orthorhombic Li₃O₄Ta (space group No. 31), under 5 GPa pressure | LDA | electron effective mass: 1.01 mₑ
naquite (FeSi) | PET-MAD-S 1.6+D3(BJ) (machine-learned potential) | V/N: 10.5 Å³ per atom
monoclinic S₇Y₂Zr₂ (space group No. 12) | SCAN0 | calculated Eg^dir: 3.467 eV
tetragonal Ag₂AlGaSe₄ (space group No. 82), -1.6% biaxial strain parallel to (001) | r²SCAN | lattice constant a: 5.909 Å | unit-cell edge length c: 11.22 Å | mass density: 5.327 g/cm^3 | average nearest-neighbour interatomic distance: 2.458 Å | shortest Ga–X distance (X in the first shell): 2.417 Å | d_max from Ga to its first coordination shell: 2.417 Å
MoMnFeAl (space group F-43m) | WC | E_form: -0.22 eV atom⁻¹
cubic InN, applied [110]–[001] shear of +4.5% | r²SCAN | average nearest-neighbour interatomic distance: 2.155 Å | shortest In–X distance (X in the first shell): 2.155 Å | d_max from In to its first coordination shell: 2.177 Å
orthorhombic Al₄Co₂Ir₃ (space group No. 47), in the Co₂Cu₃Al₄ lattice | r²SCAN | net magnetization: 0.45 μ_B/atom
monoclinic Br₄CaSn (space group No. 12) | LDA | calculated Eg^dir: 2.350 eV
rhombohedral ordered NaBr₀.₅I₀.₅ (space group No. 166) | PBEsol | E_form: -1.54 eV atom⁻¹
hexagonal C₃GaNb₄ (space group No. 194), +1.6% biaxial strain parallel to (0001) | PBEsol | density of states within about 0.4 eV of the Fermi energy: 0.308 states/eV per atom | strain energy: 8.739 meV per atom | average in-plane normal stress (+ tensile, − compressive): 7.130 GPa
Hg3ZnS4 (space group Amm2) | Stillinger-Weber (force field) | V/N: 23.7 Å³ per atom
Ti2NbMoSe8 (space group Cm), +1.5% biaxial strain in the (100) plane, other dimensions held | r2SCAN+rVV10 | density of states within about 0.4 eV of the Fermi energy: 0.389 states/eV per atom | spin polarisation in the vicinity of the Fermi level: 7.09 % | largest on-site spin moment: 1.013 μ_B